- RuSi (space group Pm-3m), sodium diffusion via vacancies, Si-site species + V_Si pair, chemical-potential range cut off by elemental precipitation or spontaneous vacancies, stability against other compounds not imposed: r²SCAN (remark: this method missed its lab check; may not be converged with the cell's size; diffusion in real samples may be far faster) activation energy of diffusion with equilibrium vacancies, Ru-rich 2.76 eV, activation energy of diffusion with equilibrium vacancies, Si-rich 3.03 eV
- Os (space group P63/mmc), beryllium diffusion via vacancies, substitutional on the Os site, paired with V_Os: optB86b-vdW on r2SCAN geometries (remark: the same calculation in r2SCAN missed its lab check on differences between solutes) diffusion activation energy at the equilibrium vacancy concentration 5.35 eV, activation energy of diffusion at a fixed vacancy concentration 2.04 eV
- TiSi (space group Pnma), silver diffusion via vacancies, on the Si site, paired with a V_Si, axes b < c < a, rich limits from the pure elements or spontaneous vacancy formation, competing phases ignored: r²SCAN (remark: this method missed its lab check; an upper bound; diffusion in real samples may be far faster) activation energy of diffusion with equilibrium vacancies, Ti-rich 4.22 eV, activation energy of diffusion with equilibrium vacancies, Si-rich 5.83 eV
- HfB2 (space group P6/mmm), silver diffusion via vacancies, Hf-site species + V_Hf pair, chemical-potential range cut off by elemental precipitation or spontaneous vacancies, stability against other compounds not imposed: r²SCAN (remark: this method missed its lab check; may not be converged with the cell's size; diffusion in real samples may be far faster) activation energy of diffusion with equilibrium vacancies, Hf-rich 9.76 eV, activation energy of diffusion with equilibrium vacancies, B-rich 6.55 eV
- ZrSi2 (space group Cmcm), Ge migration by the vacancy mechanism, on Si's site, paired with a vacancy of Si, axes c < a < b, rich limits set by the pure elements or spontaneous vacancies, ignoring other compounds: PBEsol on r2SCAN geometries (remark: the same calculation in r2SCAN missed its lab check; diffusion in real samples may be far faster) activation energy of diffusion with equilibrium vacancies, Zr-rich 1.12 eV, activation energy of diffusion with equilibrium vacancies, Si-rich 2.26 eV
- TiSi2 (space group Cmcm), palladium diffusion via vacancies, Ti-site substitution plus Ti vacancy, a < c < b cell convention, element-rich limits at the elemental phases or spontaneous vacancy onset, ignoring other compounds: PBEsol on r2SCAN geometries (remark: the same calculation in r2SCAN missed its lab check; diffusion in real samples may be far faster) activation energy of diffusion with equilibrium vacancies, Ti-rich 6.68 eV, activation energy of diffusion with equilibrium vacancies, Si-rich 4.66 eV
- OsAl (space group Pm-3m), Pt migration by the vacancy mechanism, on Os's site, paired with a vacancy of Os, rich limits set by the pure elements or spontaneous vacancies, ignoring other compounds: optB86b-vdW on r2SCAN geometries (remark: the same calculation in r2SCAN missed its lab check; an upper bound; diffusion in real samples may be far faster) activation energy of diffusion with equilibrium vacancies, Os-rich 4.17 eV, activation energy of diffusion with equilibrium vacancies, Al-rich 3.44 eV
- ScAl (space group Pm-3m), iridium diffusion via vacancies, Al-site species + V_Al pair, chemical-potential range cut off by elemental precipitation or spontaneous vacancies, stability against other compounds not imposed: PBEsol on r2SCAN geometries (remark: the same calculation in r2SCAN missed its lab check; the whole cell distorts, so it may depend on the cell's size; an upper bound; diffusion in real samples may be far faster) activation energy of diffusion with equilibrium vacancies, Sc-rich 3.02 eV, activation energy of diffusion with equilibrium vacancies, Al-rich 3.96 eV
- WC (space group P-6m2), gold diffusion via vacancies, W-site species + V_W pair, chemical-potential range cut off by elemental precipitation or spontaneous vacancies, stability against other compounds not imposed: PBEsol on r2SCAN geometries (remark: the same calculation in r2SCAN missed its lab check; diffusion in real samples may be far faster) activation energy of diffusion with equilibrium vacancies, W-rich 9.79 eV, activation energy of diffusion with equilibrium vacancies, C-rich 9.30 eV
- NbN (space group P-6m2), Pd migration by the vacancy mechanism, on Nb's site, paired with a vacancy of Nb, rich limits set by the pure elements or spontaneous vacancies, ignoring other compounds: optB86b-vdW on r2SCAN geometries (remark: the same calculation in r2SCAN missed its lab check; diffusion in real samples may be far faster) activation energy of diffusion with equilibrium vacancies, Nb-rich 5.81 eV, activation energy of diffusion with equilibrium vacancies, N-rich 3.14 eV
- MoN (space group Pnma), lithium diffusion via vacancies, on the Mo site, paired with a V_Mo, axes b < c < a, rich limits from the pure elements or spontaneous vacancy formation, competing phases ignored: RPBE on r2SCAN geometries (remark: the same calculation in r2SCAN missed its lab check; the perfect host can distort, which makes this less sure; a structure wasn't relaxed in its final electronic state; diffusion in real samples may be far faster) activation energy of diffusion with equilibrium vacancies, Mo-rich 2.98 eV, activation energy of diffusion with equilibrium vacancies, N-rich 2.54 eV
- RhAl (space group Pm-3m), rhodium vacancy migration, self-diffusion, element-rich limits from the pure elements or the onset of spontaneous vacancy formation, other compounds neglected: PBEsol on r2SCAN geometries (remark: the same calculation in r2SCAN missed its lab check; diffusion in real samples may be far faster) activation energy of diffusion with equilibrium vacancies, Rh-rich 5.45 eV, activation energy of diffusion with equilibrium vacancies, Al-rich 3.51 eV
- TaN (space group P-62m), rhodium diffusion via vacancies, Ta-site species + V_Ta pair, chemical-potential range cut off by elemental precipitation or spontaneous vacancies, stability against other compounds not imposed: PBEsol on r2SCAN geometries (remark: the same calculation in r2SCAN missed its lab check; may not be converged with the cell's size; diffusion in real samples may be far faster) activation energy of diffusion with equilibrium vacancies, Ta-rich 6.59 eV, activation energy of diffusion with equilibrium vacancies, N-rich 3.90 eV
- PtAl2 (space group Fm-3m), niobium diffusion via vacancies, Al-site species + V_Al pair, chemical-potential range cut off by elemental precipitation or spontaneous vacancies, stability against other compounds not imposed: optB86b-vdW on r2SCAN geometries (remark: the same calculation in r2SCAN missed its lab check; diffusion in real samples may be far faster) activation energy of diffusion with equilibrium vacancies, Pt-rich 2.05 eV, activation energy of diffusion with equilibrium vacancies, Al-rich 3.38 eV
- RuAl (space group Pm-3m), Y migration by the vacancy mechanism, on Al's site, paired with a vacancy of Al, rich limits set by the pure elements or spontaneous vacancies, ignoring other compounds: PBEsol on r2SCAN geometries (remark: the same calculation in r2SCAN missed its lab check; a structure wasn't relaxed in its final electronic state; an upper bound; the vacancy wasn't relaxed in its final electronic state; diffusion in real samples may be far faster) activation energy of diffusion with equilibrium vacancies, Ru-rich 5.55 eV, activation energy of diffusion with equilibrium vacancies, Al-rich 6.80 eV
- RuTi (space group Pm-3m), Mn migration by the vacancy mechanism, on Ru's site, paired with a vacancy of Ru, rich limits set by the pure elements or spontaneous vacancies, ignoring other compounds: RPBE on r2SCAN geometries (remark: the same calculation in r2SCAN missed its lab check; an upper bound; diffusion in real samples may be far faster) activation energy of diffusion with equilibrium vacancies, Ru-rich 6.44 eV, activation energy of diffusion with equilibrium vacancies, Ti-rich 4.95 eV
- Ru2Al3 (space group I4/mmm), rhenium diffusion via vacancies, Al-site species + V_Al pair, chemical-potential range cut off by elemental precipitation or spontaneous vacancies, stability against other compounds not imposed: PBEsol on r2SCAN geometries (remark: the same calculation in r2SCAN missed its lab check; diffusion in real samples may be far faster) activation energy of diffusion with equilibrium vacancies, Ru-rich 2.81 eV, activation energy of diffusion with equilibrium vacancies, Al-rich 3.92 eV
- NbAl3 (space group I4/mmm), La migration by the vacancy mechanism, on Al's site, paired with a vacancy of Al, rich limits set by the pure elements or spontaneous vacancies, ignoring other compounds: PBEsol on r2SCAN geometries (remark: the same calculation in r2SCAN missed its lab check; diffusion in real samples may be far faster) activation energy of diffusion with equilibrium vacancies, Nb-rich 3.10 eV, activation energy of diffusion with equilibrium vacancies, Al-rich 3.67 eV
- ZrB2 (space group P6/mmm), Cr migration by the vacancy mechanism, on Zr's site, paired with a vacancy of Zr, rich limits set by the pure elements or spontaneous vacancies, ignoring other compounds: r²SCAN (remark: this method missed its lab check; may not be converged with the cell's size; diffusion in real samples may be far faster) activation energy of diffusion with equilibrium vacancies, Zr-rich 10.23 eV, activation energy of diffusion with equilibrium vacancies, B-rich 7.03 eV
- Ni2Si (space group Pnma), tungsten diffusion via vacancies, Ni-substitutional, in a pair with V_Ni, axes chosen so that c > a > b, rich limits at Δμi = 0 or zero vacancy formation energy, whichever is reached first, without other compounds: PBEsol on r2SCAN geometries (remark: the same calculation in r2SCAN missed its lab check; diffusion in real samples may be far faster) activation energy of diffusion with equilibrium vacancies, Ni-rich 2.89 eV, activation energy of diffusion with equilibrium vacancies, Si-rich 1.96 eV
- Ti2N (space group P42/mnm), scandium diffusion via vacancies, Ti-site species + V_Ti pair, chemical-potential range cut off by elemental precipitation or spontaneous vacancies, stability against other compounds not imposed: optB86b-vdW on r2SCAN geometries (remark: the same calculation in r2SCAN missed its lab check; diffusion in real samples may be far faster) activation energy of diffusion with equilibrium vacancies, Ti-rich 6.13 eV, activation energy of diffusion with equilibrium vacancies, N-rich 3.96 eV
- RhSi (space group Pnma), tantalum diffusion via vacancies, Rh-substitutional, in a pair with V_Rh, axes chosen so that c > a > b, rich limits at Δμi = 0 or zero vacancy formation energy, whichever is reached first, without other compounds: r²SCAN (remark: this method missed its lab check; may not be converged with the cell's size; an upper bound; diffusion in real samples may be far faster) activation energy of diffusion with equilibrium vacancies, Rh-rich 5.53 eV, activation energy of diffusion with equilibrium vacancies, Si-rich 3.84 eV
- Ni3Si (space group Pm-3m), silver diffusion via vacancies, Ni-site species + V_Ni pair, chemical-potential range cut off by elemental precipitation or spontaneous vacancies, stability against other compounds not imposed: RPBE on r2SCAN geometries (remark: the same calculation in r2SCAN missed its lab check; an upper bound; diffusion in real samples may be far faster) activation energy of diffusion with equilibrium vacancies, Ni-rich 2.18 eV, activation energy of diffusion with equilibrium vacancies, Si-rich 1.61 eV
- NbC (space group Fm-3m), Cr migration by the vacancy mechanism, on Nb's site, paired with a vacancy of Nb, rich limits set by the pure elements or spontaneous vacancies, ignoring other compounds: optB86b-vdW on r2SCAN geometries (remark: the same calculation in r2SCAN missed its lab check; diffusion in real samples may be far faster) activation energy of diffusion with equilibrium vacancies, Nb-rich 7.92 eV, activation energy of diffusion with equilibrium vacancies, C-rich 7.79 eV